DFT results

- tetragonal Sc2MnInC [P4/mmm]: r2SCAN imaginary part of the interband dielectric function at 0.5 eV 9.6, imaginary part of the interband dielectric function at 0.75 eV 27, imaginary part of the interband dielectric function at 1 eV 19, imaginary part of the interband dielectric function at 1.25 eV 14, imaginary part of the interband dielectric function at 1.5 eV 14, imaginary part of the interband dielectric function at 2 eV 18